Nb-doped monoclinic Hf0.5Zr0.5O2 (P21/c) with 12.5% of cation sites doped and charge-compensating cation vacancies on 3.12% of cation sites, stress-free, one quasi-random Zr14Hf13Nb4O64 cell by PBEsol => mean static permittivity (at fixed strain) 20.6, lowest principal static permittivity (at fixed strain) 17.0, middle principal static permittivity (at fixed strain) 21.6, highest principal static permittivity (at fixed strain) 23.3
beta-Ga2O3, Li_Ga–F_O complex, in its lowest form at each charge by HSE06 (remark: not checked against measurements) => transition level above valence band (0/-1) 1.35 eV, pressure coefficient of the transition level's height above the valence band (0/-1) -7 meV/GPa, pressure coefficient of the transition level's depth below the conduction band (0/-1) 53 meV/GPa
interstitial F in amorphous InGaZnO4, at a site where it rests at charge -1 as a fluoride ion, with F bonded to Ga at 1.88 Å, In at 2.39 Å, Fermi level at the conduction band minimum, against ½F2 by HSE06 (relaxed in HSE06) (remark: a learned potential made the glass; not checked against measurements; one site in one model; includes a lasting rearrangement of the glass) => formation energy (charge -1) -3.34 eV
monoclinic ZrO2 (space group #14), migration of the Cl_O–V_O pair, path: the lowest for long-range travel within one plane, charge +1 by PBEsol (remark: not checked against measurements) => migration barrier 2.19 eV